formula & case & method & remark & quadrupole coupling C_Q of ⁷¹Ga [MHz] & field-gradient asymmetry η \\
\hline
am-InGaZnO4 & Ga atom (with a share of the trapped electrons; neighbours O at 1.84, 1.88 and 1.98 Å; nearest metal In at 2.65 Å; 2.17 Å from the defect) at an O vacancy holding one H (charge -1; as H on metal; the missing O was bonded to 3 In and 1 Ga; nearest metals Ga at 2.0 Å, Ga at 2.2 Å, In at 2.3 Å, In at 2.3 Å and In at 2.9 Å) & LAK on r2SCAN geometries & such values missed their lab check; a learned potential made the glass; metals trap two of the electrons, and in HSE06 such forms are almost never as stable as charge +1; includes a lasting rearrangement of the glass & 23.4 & 0.30 \\